HSE06 predicts that missing O atom with 2 H atoms added, near the boundary of monoclinic HfO2(001) on amorphous SiO2 (located in the monoclinic-phase HfO2, 5.9 Å off interface #1) (remark: one site in one model; its depth differs with its charge) has a net spin moment (charge state -2) of 0.00 μB. HSE06 predicts that a Si vacancy with 4 N in place of 4 C beside it near the interface of SiO2 on the polar faces of 4H-SiC (depth 3.2 Å in the 4H-SiC, SiO2 on Si-face (0001), interface 1) (remark: one site in one model) has a net spin moment (charge state 0) of 0.00 μB. HSE06 predicts that a Si vacancy close to the SiO2/strained Si0.75Ge0.25(110) interface (in-plane lattice constant of Si) (depth in Si0.75Ge0.25 = 8.5 Å relative to interface 2, first-shell neighbours 1×Ge, 3×Si) (remark: one site in one model) has a net spin moment (charge state 0) of 0.00 μB and a shortest distance across the vacancy, Si-Ge (charge state 0) of 2.83 Å. HSE06 gives interstitial O near the HfSiO4/Si(001) interface (7.8 Å into the Si from interface 2, the lower (001) face of Si against HfSiO4, bonded to 2 Si at charge 0) (remark: one site in one model) a net spin moment (charge state 0) of 0.00 μB, a length of the O atom's shortest bond, to Si (charge state 0) of 1.610 Å and an intrinsic atomic orbital (IAO) charge of the O atom (charge state 0) of -0.92 e.